Simulation summary

Q: What does MACE-MPA-0 (machine-learned potential) give for Lu4ZrTi3O14 (space group R-3m)?
A: The elastic Debye temperature is 527.0 K.